[PET-MAD-S 1.6 (machine-learned potential)] L12 TiRh3, +3% uniaxial strain parallel to [111]: energy relative to the unstrained cell = 14.26 meV/atom, uniaxial stress, positive in tension = 10.58 GPa